DFT results

We ran r²SCAN on N1 W3 (P6322, hexagonal) (same cell size and shape as Ti3N) and found that its density of states within about 0.2 eV of the Fermi level is 0.490 states/eV per atom.
Experiment gives BaTiO3 (P4mm) a formation enthalpy of -3.4405 eV/atom (298 K). We ran MACE-MPA-0 (machine-learned potential) on barium titanium oxide (BaTiO3) (R-3, rhombohedral) and found that its formation energy is -3.12 eV per atom.
We ran r²SCAN on Li5 Na1 O6 (Cm, monoclinic) and found that its static dielectric constant is 10.0.
We ran GGA-PBEsol on Sb2 Sc3 Zr1 (P-4m2, tetragonal) and found that its volume is 22.4 Å³ per atom.
We ran r²SCAN on Al2 As3 B2 N1 (Cm, monoclinic) and found that its volume is 16.1 Å³ per atom.
We ran HSE on LuCr2Si2 (I4/mmm) and found that its lowest optical phonon at the zone centre (negative if imaginary) is 138.1 cm⁻¹.
We ran optB88-vdW on IGZO (InGaZnO4) (R3m, rhombohedral) (-3% axial strain in the [11-20] direction) and found that its volume is 12.1 Å³ per atom.
When Bi1 H1 Mg1 Sr1 (P4/nmm, tetragonal) is calculated with DFT-LDA, the volume is 22.7 Å³ per atom.